DFT results

crystal, symmetry, case, measured, theory, remark, result
Th2Zn, I4/mcm, -, -, PBE, -, computed energy gap 0.00 eV
"NV⁻ in diamond with cap Si+Si and back Si at (+0.5, +0.5, 0)% strain, 2.4% ¹³C and 4.7% ²⁹Si", -, -, -, VASP (PBE) and PyCCE, -, ¹³C Fermi contact term at C1 89.4 MHz; nuclear-spin memory qubits per defect center 0.739; T2* 1.17 µs; spin–spin relaxation time T2 (Hahn echo) 0.423 ms
MgInAlO4, Imma, -, -, r²SCAN+rVV10, -, average volume per atom 10.8 Å³/atom
rock-salt YS, Fm-3m, -, density 4.92 g/cm³ (cubic), PBE, -, ρ 4.75 g/cm³; atomization energy per atom 5.65 eV per atom; DOS(EF) 0.47 per eV per atom
zincblende mercury(II) selenide(100) surface, -, -, HgSe (F-43m): ionisation energy 5.8 eV (photoelectric threshold), r2SCAN, -, IP 5.51 eV
TlPb2Cl7, C2/m, -, -, r²SCAN+rVV10, -, E_f -1.24 eV per atom
"(Mg, O)-codoped GaN (10^17.9 and 10^18.5 cm⁻³, respectively) grown at 780 °C with anion share 1 under a hydrogen partial pressure of 10^0 bar and post-annealed at 780 °C", -, -, -, VASP (PBEsol with hybrid band edges), "hydrogen from H2 or its compound with the anion, whichever gives it the lower chemical potential", acceptor energy level 0.529 eV
ThBrF3, Pnma, -, -, HSE06, -, computed smallest valence-to-conduction band separation at the same k-point 5.09 eV
spinel cadmium aluminum oxide, Fd-3m, -, -, r2SCAN, -, computed energy gap 3.41 eV
In knocked out of InAs at −0.5% strain, -, -, -, PBEsol, -, energy stored in the Frenkel pair 3.48 eV
"1.45 µm of Al3GaSb4, doped to 1e15 cm⁻³", -, -, -, PBEsol, -, energy of formation from the binary constituents 3.1 meV atom⁻¹
full-Heusler YPd2Bi, -, -, -, the learned potential PET-MAD (at r²SCAN's structures), -, formation energy predicted by a machine-learning potential -0.776 eV per atom; E − E(mixture or other trial) by ML potential 117 meV atom⁻¹; residual pressure from a machine-learned potential at the DFT-optimized cell 0.7 GPa
H|Ge1Si1|Cl at −1% strain with 15×10¹² holes per cm², -, -, -, "VASP (PBE, rigid bands)", -, Stark shift of the band gap 23 meV
NaCaErF6, P3, -, -, r2SCAN, 4f moments left out, net magnetic moment μ 0.00 μ_B/atom
KRh2Sb2, I4/mmm, -, -, r²SCAN+rVV10, -, average volume per atom 24.6 Å³/atom
"Si(111) terminated with 1/3 ML each of CF3, H and P at +0.5% strain", -, -, -, PBEsol, -, grafting energy 0.194 eV per site
ZnIr2S4, Fd-3m, -, -, r2SCAN, -, ρ 7.69 g/cm³; decomposition energy (negative if stable) 3 meV atom⁻¹; atomization energy per atom 4.57 eV per atom
BaGa2Si2, I4/mmm, -, -, r2SCAN, -, E_f -0.26 eV per atom
CaCuN, P4/mmm, -, -, r2SCAN, -, E_f -0.57 eV per atom
lakargiite (calcium zirconium trioxide), -, -, "density 4.621 g/cm³ (perovskite type, X-ray cell volume)", r2SCAN, -, ρ 4.62 g/cm³; decomposition energy (negative if stable) -20 meV atom⁻¹; atomization energy per atom 6.85 eV per atom
BaAuGa3, I4mm, -, -, r2SCAN, -, net magnetic moment μ 0.00 μ_B/atom
Be9H4O7, I-4m2, -, -, r²SCAN+rVV10, -, computed energy gap 6.11 eV
BaIrBe2(0001) surface, R-3m, "same orientation, cut at a different position", -, r2SCAN, -, surface energy 0.90 J/m2
Ta3VB8, P6/mmm, -, -, r2SCAN, -, net magnetic moment μ 0.09 μ_B/atom
O-bridged dimer HS–Si–O–Si(NH)–OH (strain ε = +0.5%), -, -, -, "Quantum ESPRESSO (PBE, equivalent core)", -, Si 2p binding energy shift of the left atom 1.58 eV; right-atom Si 2p core level shift 1.87 eV
FeRuIrP2(0001) surface, P3m1, -, -, RPBE, -, RPBE-calculated hydrogen adsorption energy ΔE_H* -0.31 eV; RPBE-calculated sulfur adsorption energy ΔE_S* -0.93 eV; RPBE adsorption energy difference E_ads(H) − E_ads(S) 0.62 eV
1T-silicon(IV) sulfide, -, neutral Si vacancy defect, -, r2SCAN, -, change in net spin moment caused by a single vacancy 0.00 μB
sodium tetrachlorozincate (Na2ZnCl4), Fd-3m, -, -, HSE06, -, computed energy gap 5.70 eV
"Si: silicon with 2 B added and 3 Si removed, in charge state −2, structure c65a17", -, -, -, r2SCAN, -, relative energy (starting structure = 0) -0.26 eV
ordered AlTe0.5Se0.5, P3m1, -, -, rev-vdW-DF2, -, net magnetic moment μ 0.00 μ_B/atom
KCuSc2Te4, P2/m, -, -, r2SCAN, -, ρ 5.03 g/cm³; decomposition energy (negative if stable) 17 meV atom⁻¹; atomization energy per atom 3.93 eV per atom
potassium pentafluoroantimonate (K2SbF5), Cmcm, -, -, r2SCAN, -, ρ 3.62 g/cm³; decomposition energy (negative if stable) -40 meV atom⁻¹; atomization energy per atom 3.91 eV per atom